{"compound": "tetragonal AlMn3Cr2", "space_group": "P4/mmm", "method": "r²SCAN", "bulk modulus B0 [GPa]": 251}
{"compound": "orthorhombic InAsO4", "space_group": "Cmcm", "method": "PBEsol", "calculated width of the largest electronic gap close to EF [eV]": 1.554, "calculated HOMO-LUMO gap [eV]": 1.554}
{"compound": "Si2N2O", "space_group": "Cmc21", "system": "Rh substituting for Si, 1 in 12", "method": "HSE06", "remark": "doubtful: it includes the strain energy of another functional's geometry", "energy of substitution [eV]": 7.74}
{"compound": "Ca4PbTe5", "space_group": "I4/mmm", "system": "(001) surface, 15.8 Å film", "method": "r²SCAN", "surface energy [J m-2]": 0.36}
{"compound": "stannite-type SnZnCu2S4", "system": "Mo_Zn center, 1 out of 5", "method": "LDA", "remark": "doubtful: it includes the strain energy of another functional's geometry", "energy of substitution [eV]": 1.88}
{"compound": "trigonal Al3Cu3Pt4", "space_group": "P3m1", "system": "Vac_Pt^× center (next to 5 Al, 3 Cu and 3 Pt), 30-atom supercell", "method": "HSE06", "density of states N(E) averaged over approximately EF ± 0.4 eV [states/eV per atom]": 0.287}
{"compound": "hexagonal Ir6WNb", "space_group": "P-6m2", "system": "Mn_W center, 1 out of 6", "method": "r²SCAN+rVV10", "remark": "doubtful: it includes the strain energy of another functional's geometry", "energy of substitution [eV]": 0.49}
{"compound": "triclinic Al2InB2As5", "space_group": "P1", "system": "B_Al^× center (site 1 of 2), vs. pure elements, 30 atoms/cell", "method": "PET-MAD-S 1.6 (machine-learned potential)", "E_form [eV]": 1.76}
{"compound": "tetragonal VNbB", "space_group": "I4/mmm", "method": "LDA", "density of states N(E) averaged over approximately EF ± 0.2 eV [states/eV per atom]": 0.475}
{"compound": "orthorhombic Ag3CrS4", "space_group": "Fmm2", "method": "OFR2", "density of states N(E) averaged over approximately EF ± 0.4 eV [states/eV per atom]": 0.379, "electron spin polarization in an energy window around EF [%]": 64.26, "largest single-site spin moment (m_max) [Bohr magnetons]": 1.315}
{"compound": "hexagonal SnAuU (11-20) surface", "space_group": "P6_3/mmc", "system": "7.5 Å thick", "method": "r²SCAN", "surface energy [J m-2]": 0.89}
{"compound": "tetragonal La2O (110) surface", "space_group": "P4/mmm", "system": "12.8 Å thick", "method": "BEEF-vdW", "remark": "doubtful: it includes the strain energy of another functional's geometry", "surface energy [J m-2]": 0.71}